| Compound | Space group | Case | Method | Remark | Result |
|---|---|---|---|---|---|
| amorphous In-Ga-Zn oxide (In:Ga:Zn = 2:1:2) | - | O atom (bonded to 2 In and 1 Zn at 1.92 to 2.14 Å), defect-free, quenched sample 6 | HSE06 on r2SCAN geometries | such values missed their lab check; a learned potential made the glass | nuclear quadrupole coupling constant C_Q of ¹⁷O 4.73 MHz |
| Al(CH<sub>3</sub>)<sub>2</sub>Cl/Al-terminated Al<sub>3</sub>Ti(110) with an F precoverage of 15.0 nm⁻² | - | 1.4 nm² cell | RPBE//rev-vdW-DF2 | the same calculation in rev-vdW-DF2 missed its lab check on clean surfaces; the surface itself rearranges; the layer rearranges into a higher form than its reference, and a lower one may exist; the layer has a lower arrangement that the search missed; may include a further rebuilding of the surface | adsorption energy (negative values indicate binding) -0.34 eV |
| alpha-alumina | - | Ru-on-Al substitution, charge +2, spin 3/2, about C3 symmetry, nucleus: Ru with 6 O at 1.89 to 1.96 Å, part of the defect and with the most spin | DD-PBE0 on HSE06 geometries | - | integrated spin magnetization in the atom's Voronoi volume 2.161 electrons |
| trimolybdenum silicide (Mo<sub>3</sub>Si) | Pm-3n, #223 | Au-on-Si substitution, rich limits set by the pure elements or spontaneous vacancies, ignoring other compounds | DFT-r2SCAN | not checked against measurements | solution energy of Au under Mo-rich conditions, relative to bulk Au 0.66 eV; solution energy of Au under Si-rich conditions, relative to bulk Au 1.99 eV |
| Ru interstitial in a-SrTiO<sub>3</sub> | - | mean over cells' lowest sites | DD-PBE0 on r2SCAN geometries | not checked against measurements; a learned potential made the glass | transition level (4+/3+) above E<sub>v</sub> 1.84 eV; triple donor level (3+/2+) above E<sub>v</sub> 2.79 eV; double donor level (2+/+) above E<sub>v</sub> 3.34 eV; donor level (+/0) above E<sub>v</sub> 3.79 eV |
| Ag/WC(0001) (W-terminated, clean), single adatom | - | - | transition-state theory on rev-vdW-DF2 with r2SCAN+rVV10's prefactor | the same calculation in r2SCAN+rVV10 missed its lab check on barriers; only a scale, as the barrier is under 3 kT | adatom hop rate per path along the easy diffusion direction at 400 °C 1.2e+11 s⁻¹ |
| H_i in a-In-W-Zn-O (In:W:Zn = 3:1:2) | - | mean over samples | HSE06 (relaxed in HSE06) + transition-state theory with r2SCAN prefactors | a learned potential made the glass; the activation energy is too high, to judge by measurements on In-Ga-Zn oxides | log10 D (cm²/s) at 100 °C, E<sub>F</sub> at the CBM, with trapping in charge state -1 -22.2; log10 D (cm²/s) at 200 °C, E<sub>F</sub> at the CBM, with trapping in charge state -1 -17.8; log10 D (cm²/s) at 300 °C, E<sub>F</sub> at the CBM, with trapping in charge state -1 -14.9; log10 D (cm²/s) at 400 °C, E<sub>F</sub> at the CBM, with trapping in charge state -1 -12.8 |
| cubic yttrium oxide | - | Al-on-Y substitution, charge +1, spin 1/2, on the Y site with 6 O at a mean 2.28 Å, about C1 symmetry, nucleus: Y with 6 O at 2.23 to 2.39 Å, 2.23 Å from the atom with the most spin | PBEsol on HSE06 geometries | - | integrated spin magnetization in the atom's Voronoi volume -0.011 electrons |
| aluminum nitride (AlN) | - | Mo-on-Al substitution, net spin 1 μB at charge +2 and 2 μB at charge +1 | DFT-HSE06 | such values missed their lab check | E(q = +2, R<sub>eq</sub> of q = +1) − E(q = +2, R<sub>eq</sub> of q = +2) 0.77 eV; S (q = +2, from the q = +1 geometry) 11; effective phonon energy at charge +2, +2/+1 configuration coordinate 63 meV; E(q = +1, R<sub>eq</sub> of q = +2) − E(q = +1, R<sub>eq</sub> of q = +1) 0.78 eV; S (q = +1, from the q = +2 geometry) 11; effective phonon energy at charge +1, +2/+1 configuration coordinate 61 meV |
| amorphous In-Zn-O with In:Zn = 5:1 | - | O atom (bonded to 3 In and 1 Zn; 3.02 Å from the defect) at an O vacancy holding one H (charge +1; as H on metal; the missing O was bonded to 2 In and 1 Zn; nearest metals Zn at 1.9 Å, In at 2.2 Å, In at 2.6 Å, Zn at 2.7 Å and In at 3.3 Å) | DFT-r2SCAN | such values missed their lab check; a learned potential made the glass; includes a lasting rearrangement of the glass | nuclear quadrupole coupling constant C_Q of ¹⁷O 2.72 MHz; EFG asymmetry parameter η 0.53 |
| bare tetragonal SrTiO3(001), TiO2-ended | - | ordered monolayer of the phosphonic acid C10H6F17O3P (R-PO(OH)2 → RPO3H* + H*, R = 1H,1H,2H,2H-perfluorodecyl, H* on a surface anion), 2.2 molecules per nm², 2 per cell | r2SCAN+rVV10 on rev-vdW-DF2 geometries | not checked against measurements | ΔE<sub>rxn</sub> per molecule (vs uncoated surface + gas, negative if favourable) -4.04 eV |
| zirconium silicate (ZrSiO<sub>4</sub>) | I4<sub>1</sub>/amd, #141 | vacancy-La pair (Vac<sub>O</sub>–La<sub>Zr</sub>), charge +2, spin 1/2, about C1 symmetry, nucleus: O with 1 Si at 1.60 Å, 1 Zr at 2.15 Å and 1 La at 2.44 Å, 2.43 Å from the atom with the most spin | PBEsol on HSE06 geometries | the defect's images may have set the spin's place | isotropic hyperfine parameter a for ¹⁷O -2.94 MHz; ¹⁷O dipolar hyperfine coupling T (A∥ = a<sub>iso</sub> + 2T) -17.7 MHz; ¹⁷O quadrupolar coupling constant C<sub>Q</sub> 3.40 MHz; integrated spin magnetization in the atom's Voronoi volume 0.107 electrons |
| amorphous mixed oxide of indium, gallium and zinc in the atomic proportions 1:2:1 | - | Ga atom (with a share of the trapped electrons; neighbours O at 1.89, 1.94 and 1.95 Å; nearest metal In at 2.81 Å; 1.81 Å from the defect) at an O vacancy with one H 3.9 Å away (charge -1; as H on metal; the missing O was bonded to 1 In, 2 Ga and 1 Zn; the metals nearest to the vacant site are Ga at 1.8 Å, In at 2.0 Å, In at 2.2 Å, Zn at 2.5 Å and In at 3.2 Å) | DFT-r2SCAN | not checked against measurements; a learned potential made the glass; the structure isn't a minimum in HSE06; metals trap two of the electrons, and in HSE06 such forms are almost never as stable as charge +1; without the cell's charged background, about 0.2 eV higher per unit of positive charge; with the core hole its sign may differ | initial-state Ga 1s binding energy relative to the average for gallium in the defect-free film -0.16 eV; defect-induced initial-state shift in the Ga 1s binding energy of the same atom -0.47 eV |
| Al<sub>7</sub>BN<sub>8</sub> | Cm, #8 | Y-on-Al substitution, an ordered alloy, on the 4b site with 4 N neighbours at a mean 1.90 Å, with the pure elements as reservoirs | DFT-HSE06 | a hybrid suits this metal reservoir poorly; not checked against measurements | formation energy (E<sub>F</sub> = E<sub>g</sub>/2) 1.13 eV; energy of formation for net charge 0 with the electron chemical potential at the VBM 1.13 eV |
| amorphous SiO<sub>2</sub> surface model (OH coverage = 4.1 nm⁻²) | - | band of the Si-O stretch of OH bonded to Si (2 modes per cell) at the reacting site before the step O-H* + (O)2Hf(NEtMe)2* → (O)3Hf(NEtMe)* + HNEtMe (earlier: Hf(NEtMe)4 binds at O-H and loses NEtMe as HNEtMe, then the grafted group loses NEtMe as HNEtMe to another O-H), 1.5 nm² cell | DFT-PBEsol | not checked against measurements; one small patch, and a learned potential made the glass; rough, from few k-points | infrared intensity per cell, sum of the two in-plane polarizations 380 km/mol |
| amorphous In-Ga oxide (In:Ga = 2:1) | - | Ga atom (bonded to 4 O; to 5 O without the defect; 2.92 Å from the defect) at interstitial H (charge +1; as a hydroxyl; nearest metals In at 2.5 Å, In at 2.6 Å, In at 2.8 Å, Ga at 2.9 Å and In at 3.0 Å) | DFT-r2SCAN | such values missed their lab check; a learned potential made the glass; includes a lasting rearrangement of the glass | NQCC C_Q for Ga-71 -17.5 MHz; EFG asymmetry parameter η 0.57 |
| amorphous In-Zn-O with In:Zn = 1:3 | - | Zn atom (with a share of the trapped electrons; neighbours O at 1.90 and 2.05 Å; nearest metal Zn at 2.45 Å; 1.75 Å from the defect) at an O vacancy (charge 0; the missing O was bonded to 1 In and 3 Zn; nearest metals Zn at 1.8 Å, Zn at 1.9 Å, In at 2.2 Å, Zn at 2.8 Å and Zn at 3.4 Å) | HSE06 ΔSCF on r2SCAN geometries | not checked against measurements; a learned potential made the glass | Zn 2p core-level shift (CLS) from the mean Zn binding energy in the pristine film 0.28 eV |
| RuO2 | P42/mnm | P trapped at a vacancy of O, P next to 3 O, host Ru displaced off the lattice sites, including the vacancy's formation, P taken from P2 gas, removed O referred to the pure element | r2SCAN+rVV10 on rescaled r2SCAN geometries | not checked against measurements; run without spin, though r2SCAN would give the crystal moments | solution energy without ZPE correction 0.78 eV; heat of solution with the ZPE correction calculated in r2SCAN 0.87 eV |
| gas-to-solid reaction forming one MoSi<sub>2</sub>(s) from Mo(C<sub>6</sub>H<sub>6</sub>)<sub>2</sub>(g) and 8 SiHCl<sub>3</sub>(g), with 2 C<sub>6</sub>H<sub>6</sub>(g), 6 SiCl<sub>4</sub>(g) and 4 H<sub>2</sub>(g) as by-products | - | - | r2SCAN+rVV10//rev-vdW-DF2 | this method missed its lab check, putting depositions too far uphill | ΔE<sub>rxn</sub> (electronic) -2.94 eV; Δ<sub>r</sub>G at 200 °C, p<sub>i</sub> = 1 bar for every gas -4.23 eV; Δ<sub>r</sub>G at 300 °C, p<sub>i</sub> = 1 bar for every gas -4.47 eV; Δ<sub>r</sub>G at 400 °C, p<sub>i</sub> = 1 bar for every gas -4.71 eV |
| zirconium carbide (ZrC) | Fm-3m, #225 | Si-on-Zr substitution | DFT-r2SCAN | not checked against measurements | Si impurity formation energy, referenced to bulk Si and bulk Zr 5.75 eV |
| 4H-silicon carbide | P6<sub>3</sub>mc, #186 | vacancy-Al pair (Vac<sub>Si</sub>–Al<sub>Si</sub>), on the hexagonal site of Si and the quasi-cubic site of Si, net spin 3 μB at charge -2 and 2 μB at charge -3 | DD-r2SCAN | the spin is unsure; the pair isn't bound at some charges; such values missed their lab check | E(q = -2, R<sub>eq</sub> of q = -3) − E(q = -2, R<sub>eq</sub> of q = -2) 0.36 eV; S (q = -2, from the q = -3 geometry) 5.3; effective phonon energy at charge -2, -2/-3 configuration coordinate 59 meV; E(q = -3, R<sub>eq</sub> of q = -2) − E(q = -3, R<sub>eq</sub> of q = -3) 0.38 eV; S (q = -3, from the q = -2 geometry) 5.3; effective phonon energy at charge -3, -2/-3 configuration coordinate 63 meV |
| gallium nitride (GaN) | - | Zn-Li pair (Zn<sub>Ga</sub>–Li<sub>Ga</sub>), net spin 1 μB at charge -2 and 0 μB at charge -3 | DFT-HSE06 | the pair isn't bound at some charges; such energies were too low in their lab check | vertical emission energy for recombination of a conduction band electron with the defect in charge state -2 0.48 eV; Franck-Condon photoionization energy for electron release from charge -3 1.83 eV; photon energy of vertical emission on hole capture at charge -3, if radiative 1.38 eV; Franck-Condon photoionization energy for hole release from charge -2 2.73 eV |
| hexagonal lanthanum oxide | P-3m1, #164 | Y-Y pair (Y<sub>La</sub>–Y<sub>La</sub>), charge -1, spin 1/2, about C1 symmetry, nucleus: La with 7 O at 2.31 to 2.77 Å, 6.65 Å from the atom with the most spin | DFT-HSE06 | the defect's images may have set the spin's place; the isotropic part lacks core polarization | eigenvalue of the ¹³⁹La hyperfine interaction tensor with the smallest absolute value 14.5 MHz; middle eigenvalue of the ¹³⁹La hyperfine interaction tensor (ordered by absolute value) 15.1 MHz; largest-magnitude principal value of the HFC tensor A(¹³⁹La) 15.6 MHz |
| Ge(100)(2×1) with two H atoms per dimer (one on each Ge) | - | etch step (*Ge)2(*GeH)GeF + HF(g) → (*Ge)2GeF2 + *GeH2 (HF breaking the Ge-Ge dimer bond), 1.28 nm² cell | transition-state theory on HSE06-D3(BJ)//r2SCAN+rVV10 | r2SCAN+rVV10 missed its lab check on barriers | log base 10 of the per-second reaction rate constant of the adsorbed species at 25 °C -12.5; log base 10 of the per-second reaction rate constant of the adsorbed species at 250 °C -1.6; log base 10 of the per-second reaction rate constant of the adsorbed species at 600 °C 4.2 |